First-principles data

SiO<sub>2</sub> on (11-20) 4H-SiC, Si atom (bonded to 3 O at 1.61 to 1.67 Å and 1 Si at 2.37 Å; 1.1 Å from the defect's centre; 2.1 Å into the amorphous SiO2 from the interface) at an O vacancy (charge -2; 2.0 Å into the amorphous SiO2 from the interface) in a stack; PBEsol ΔSCF on HSE06 geometries (remark: atoms' shifts narrowly missed their lab check; one small model of the interface; its carriers may lie in a trap of the stack's own; the defect has rebonded away from its first site; the frozen core made Si's shifts 12% too large in test molecules; includes this model's interface dipole); Si 2p binding energy shift due to final-state effects, relative to the average inside the 4H-SiC with the defect absent 0.85 eV